Simulation summary

Ba3ZrHf2O9 (P4/mmm) (+3% uniaxial strain along [001]) was studied in revPBE, where its computed lowest direct band-gap energy E_dir equals 3.576 eV. Within PBE, Al5P3As2 (I-4m2) is found to have a computed lowest direct band-gap energy E_dir of 1.640 eV. SrZnF4 (Cmc2_1) (on the lattice of BaZnF4) was studied in HSE06@PBE, where its computed lowest direct band-gap energy E_dir equals 6.852 eV. C40 chromium disilicide (+1.2% uniaxial strain along [0001]) was studied in optB88-vdW, where its computed lowest direct band-gap energy E_dir equals 0.649 eV. Experiment gives unstrained CrSi2 (P6222) a smallest direct gap of 0.67 eV (optical absorption).